{"compound": "AgAlSeS", "space_group": "I2₁2₁2₁", "method": "r2SCAN+D4", "magnetic moment [μB/atom]": 0.0}
{"compound": "Lu₂HgS₄", "space_group": "Pnma", "method": "r2SCAN+rVV10", "magnetic moment [μB/atom]": 0.0}
{"compound": "BaPd₂Ga₂", "space_group": "I4/mmm", "method": "DFT-r2SCAN", "magnetic moment [μB/atom]": 0.0}
{"compound": "LiNb3O4", "space_group": "P-4m2", "method": "DFT-r2SCAN", "remark": "the magnetic order is undecided", "magnetic moment [μB/atom]": 0.0}
{"compound": "Mg2PoTe", "space_group": "R-3m", "method": "r2SCAN+rVV10", "magnetic moment [μB/atom]": 0.0}
{"compound": "LaRu₂B₂", "space_group": "Fddd", "method": "DFT-PBE", "magnetic moment [μB/atom]": 0.0}
{"compound": "3R-CuInO₂", "method": "r2SCAN+rVV10", "magnetic moment [μB/atom]": 0.0}
{"compound": "Na₃POS₃", "space_group": "R3m", "method": "DFT-r2SCAN", "magnetic moment [μB/atom]": 0.0}
{"compound": "CaYPt₂", "space_group": "Fm3̄m", "method": "DFT-r2SCAN", "magnetic moment [μB/atom]": 0.0}
{"compound": "Sm₃Y₂Pd₂Sb", "space_group": "Fmm2", "method": "DFT-r2SCAN", "remark": "4f moments left out", "magnetic moment [μB/atom]": 0.0}
{"compound": "ErTaOs₂", "space_group": "P4/mmm", "method": "DFT-PBEsol", "remark": "4f moments left out", "magnetic moment [μB/atom]": 0.0}
{"compound": "Hf₃Cu₃Sn₃Sb", "space_group": "R3c", "method": "DFT-r2SCAN", "magnetic moment [μB/atom]": 0.0}
{"compound": "Lu₅Pt₂Sn", "space_group": "I4/mcm", "method": "DFT-PBE", "magnetic moment [μB/atom]": 0.0}
{"compound": "Hg₂Ta₂O₇", "space_group": "Fd3̄m", "method": "r2SCAN+rVV10", "magnetic moment [μB/atom]": 0.0}
{"compound": "SbO(AsO₄)", "space_group": "P2₁2₁2₁", "method": "r2SCAN+rVV10", "magnetic moment [μB/atom]": 0.0}
{"compound": "β-Ga2O3", "space_group": "C2/m", "method": "DFT-r2SCAN", "magnetic moment [μB/atom]": 0.0}
{"compound": "Hf₃IrGa₅", "space_group": "P6̄2m", "method": "DFT-r2SCAN", "magnetic moment [μB/atom]": 0.0}
{"compound": "K₂EuPt₂", "space_group": "P3̄m1", "method": "DFT-PBE", "magnetic moment [μB/atom]": 0.0}
{"compound": "tetragonal CsSnBr₃", "method": "r2SCAN+rVV10", "magnetic moment [μB/atom]": 0.0}
{"compound": "Ba₂LaNbO₆", "space_group": "P2₁/c", "method": "DFT-r2SCAN", "magnetic moment [μB/atom]": 0.0}
{"compound": "CdBrCl", "space_group": "Pna2₁", "method": "r2SCAN+rVV10", "magnetic moment [μB/atom]": 0.0}
{"compound": "Na₂Ca₂Eu", "space_group": "P3̄m1", "method": "r2SCAN+rVV10", "remark": "the magnetic order is undecided", "magnetic moment [μB/atom]": 0.0}
{"compound": "SiO₂", "space_group": "P3₁21", "method": "r2SCAN+rVV10", "magnetic moment [μB/atom]": 0.0}
{"compound": "Zr₂AlGe", "space_group": "Amm2", "method": "DFT-r2SCAN", "magnetic moment [μB/atom]": 0.0}
{"compound": "As₄Se₆", "space_group": "Fd3̄m", "method": "r2SCAN+rVV10", "magnetic moment [μB/atom]": 0.0}
{"compound": "CoSn₂TaS₈", "space_group": "Pm", "method": "r2SCAN+rVV10", "magnetic moment [μB/atom]": 0.0}
{"compound": "alpha-WP₂", "method": "DFT-r2SCAN", "magnetic moment [μB/atom]": 0.0}
{"compound": "LiMgTa₄O₁₂", "space_group": "Cmmm", "method": "DFT-r2SCAN", "magnetic moment [μB/atom]": 0.0}
{"compound": "Zr₅Ge₂Si", "space_group": "Cmcm", "method": "DFT-r2SCAN", "magnetic moment [μB/atom]": 0.0}
{"compound": "CsBO₂", "space_group": "C2", "method": "r2SCAN+rVV10", "magnetic moment [μB/atom]": 0.0}
{"compound": "LaPt₃", "space_group": "Pm3̄m", "method": "DFT-PBE", "magnetic moment [μB/atom]": 0.0}
{"compound": "Sr₂BN₂Br", "space_group": "R3̄m", "method": "DFT-r2SCAN", "magnetic moment [μB/atom]": 0.0}